| formula | space group | case | theory | remark | result |
|---|---|---|---|---|---|
| TaSe2 (tantalum diselenide) | #166 | +3% biaxial strain in the (0001) plane | rVV10 | without LO-TO splitting | highest-frequency Γ mode without LO–TO splitting 237 cm⁻¹ |
| In2AlGaTe4 | Cm | - | hybrid DFT (HSE06) | - | ρ 5.362 g cm⁻³; mean NN distance 2.768 Å; unit-cell parameter a 6.901 Å; lattice parameter b 12.62 Å; unit-cell edge length c 6.862 Å; conventional unit cell angle β 119.9 deg |
| AlInCu2O4 | #10 | - | DFT (r2SCAN) | - | v_t (polycrystal) 3.159 km/s; θ_D from the mean sound velocity 464.1 K |
| GaAl3Zn2O8 | #166 | - | DFT (r2SCAN) | - | enthalpy of formation -2.67 eV atom⁻¹ |
| AgS2 | #205 | - | DFT (r2SCAN) | - | unit-cell parameter a 6.192 Å; ρ 4.812 g cm⁻³; mean NN distance 2.215 Å |
| CdVPd2 | P4/mmm | - | hybrid DFT (HSE06) | - | density of states N(E) averaged over approximately E_F ± 0.2 eV 0.498 states/eV per atom; Fermi velocity averaged over the Fermi surface 5.354 10⁵ m/s |
| In3AlCd2Y6 | #107 | - | r²SCAN+SOC | - | theoretical energy band gap 0.00 eV |
| ScInAuAl | Pmmm | - | PET-MAD-S 1.6 (machine-learned potential) | without LO-TO splitting | highest-frequency Γ mode without LO–TO splitting 282 cm⁻¹ |
| HgAg2SiSe4 | #121 | +4.5% shear strain between [110] and [001] | HISS | - | theoretical energy band gap 1.32 eV |
| Ag4S3O3 | #1 | -1% biaxial strain in the (100) plane | hybrid DFT (HSE06) | - | theoretical E_g (direct) 0.983 eV |
| CuIr2Nb | #123 | - | SevenNet-0 (machine-learned potential) | - | enthalpy of formation -0.34 eV atom⁻¹ |
| YHfZr2 | P4/mmm | - | hybrid DFT (HSE06) | - | theoretical energy band gap 0.00 eV |